Simulation summary

In-Ga-Zn oxide (amorphous, 1:4:1 metal atomic ratio), O atom (bonded to 1 In and 3 Ga; 2.68 Å from the defect) at an O vacancy (charge 0; the missing O was bonded to 2 Ga; nearest metals Ga at 1.7 Å, Ga at 1.7 Å, Zn at 2.7 Å, Ga at 2.9 Å and Zn at 3.1 Å) / HSE06 on r2SCAN geometries (remark: such values missed their lab check; a learned potential made the glass) / ¹⁷O quadrupole coupling C_Q (eQV_zz/h): 3.71 MHz